DFT results

According to rev-vdW-DF2//r2SCAN+rVV10, Ti(NMe2)4 adsorbed on bare GaN(10-10) (molecularly adsorbed at 1.01 per nm²) (remark: not checked against measurements; partly dissociated, with a bond stretched by over 18%) has an E_ad (negative values indicate attraction to the surface) of -3.45 eV.

At the HSE06-D3//r2SCAN+rVV10 level, GaEt3 adsorbed on α-cristobalite SiO2(101) with 4.9 F per nm² (molecularly adsorbed at 0.61 per nm²) (remark: not checked against measurements) shows an E_ad (negative values indicate attraction to the surface) of -0.62 eV.

At the rev-vdW-DF2 level, MoOCl3 adsorbed on Mo(110) already carrying 10.7 CO adsorbates per square nanometre (lateral cell area: 1.12 nm²) (remark: this method missed its lab check on clean surfaces; an adsorbed state may be short-lived; it may split as it lands) shows an adsorption energy, with more negative values meaning stronger binding of -1.04 eV and an adsorption energy penalty vs. the clean surface (positive = weaker binding) of 4.32 eV.

According to rev-vdW-DF2, Al(CH3)2F/Ni2Al3(10-11) (Al-terminated) (remark: this method missed its lab check) has an adsorption energy, with more negative values meaning stronger binding of -1.71 eV and an E_form using solid Al and CH4, HF and H2 gases as references of -1.80 eV.

According to rev-vdW-DF2//r2SCAN+rVV10, pyridine adsorbed on bare Si(111), with adatoms and rest atoms (2×2) (molecularly adsorbed at 0.65 per nm²) (remark: the same calculation in r2SCAN+rVV10 missed its lab check) has an E_ad (negative values indicate attraction to the surface) of -1.31 eV.

At the ωB97M-V//r2SCAN+rVV10 level, Zr(NEtMe)4 adsorbed on bare InP(110) (molecularly adsorbed at 0.51 per nm²) (remark: the same calculation in r2SCAN+rVV10 missed its lab check) shows an E_ad (negative values indicate attraction to the surface) of -2.34 eV.

At the r2SCAN+rVV10//rev-vdW-DF2 level, incoming I atom adsorbed on Ir(111) with 2.9 CH2CHCH2 per nm² already on the surface (lateral cell area: 1.03 nm²) (remark: the same calculation in rev-vdW-DF2 missed its lab check on clean surfaces) shows an adsorption energy, with more negative values meaning stronger binding of -3.13 eV and an adsorption energy penalty vs. the clean surface (positive = weaker binding) of 0.22 eV.

According to rev-vdW-DF2, Ni(100) with adsorbed O3 and no other surface species or termination layer (molecularly adsorbed at 1.04 per nm²) (remark: the same calculation in r2SCAN+rVV10 missed its lab check; at best metastable, as a reacted form is lower in r2SCAN+rVV10) has an E_ad (negative values indicate attraction to the surface) of -3.84 eV.